Simulation summary

Compound  System  Functional  Remark  net Bader charge of the reacting W atom at the TS [e]  net Bader charge of the reacting C atom at the TS [e]  net Bader charge of the reacting H atom at the TS [e]
bare W(110)  reaction HfCp(NMe2)3 → C11H22HfN3* + H* (by C-H scission; HfCp(NMe2)3 = (cyclopentadienyl)tris(dimethylamido)hafnium) at a full inhibitor layer of trichloro(propyl)silane (bound by Si(nPr)Cl3 → SiC3H7* + 3 Cl*; 1.3 per nm²), 1.48 nm² cell  r2SCAN+rVV10  the inhibitors move aside, over an unknown barrier  0.24  0.26  -0.22